r²SCAN+rVV10 gives Cs2Ag2Cu2TaVTe8 (space group P2) a volume per atom of 36 Å³ per atom.
DD-r²SCANH with spin-orbit coupling gives tetragonal InAlSb2 (indium aluminum antimonide) (space group #122) a calculated band gap of 1.2 eV.
r²SCAN gives cubic Ag3Sn5P6 (silver tin phosphide) (space group #217) a B_0 of 59 GPa.
r²SCAN+U gives monoclinic SmBiAl2Mo2O12 (space group #4) a shear modulus of 97 GPa and a Young's modulus of elasticity of 243 GPa.
r²SCAN gives orthorhombic intermetallic ZrGa2 (space group #65) a room-temperature resistivity of 20 μΩ·cm.
r²SCAN gives trigonal intermetallic Ta3Cr8Al (space group #156) a ρ of 10.18 g cm⁻³, a decomposition energy (negative if stable) of 148 meV/atom, a cohesive energy of 4.54 eV per atom and a D(E_F) of 0.51 per eV per atom.
r²SCAN with independent particles and HSE06's gap predicts that rhombohedral Ca3IrO6 (calcium iridium oxide) (space group #148) has a polarization anisotropy of the absorption onset of 0.01 eV, an electronic contribution to the relative permittivity at the independent-particle level of 4.87, a photovoltaic efficiency limit for an absorber thickness of 30 nm of 7.1 % and an absorption coefficient at 589 nm of 0.00 per μm.
r²SCAN+rVV10 predicts that the (012) facet of orthorhombic intermetallic U8VMo2Tc (space group #44) has a γ_surf of 2.6 J m-2.